Calculated properties

DFT-LDA gives ordered In0.5Ga0.5P0.5As0.5 (space group #160) (under biaxial strain of +1.5% in the (0001) plane) a lattice parameter a of 4.095 Å, a cell parameter along the c axis of 19.80 Å, a density of 5.030 g/cm³, an average nearest-neighbor distance ⟨d_NN⟩ of 2.458 Å, a shortest bond length from P to its first coordination sphere of 2.458 Å and a maximum first-shell P–neighbour separation r_max of 2.527 Å.
DFT (PBEsol) gives CoNiSi4 (space group #123) (under biaxial strain of -1% in the (001) plane) a lattice parameter a of 3.733 Å, a cell parameter along the c axis of 5.404 Å, a density of 5.071 g/cm³, an average nearest-neighbor distance ⟨d_NN⟩ of 2.295 Å, a shortest bond length from Co to its first coordination sphere of 2.290 Å and a maximum first-shell Co–neighbour separation r_max of 2.290 Å.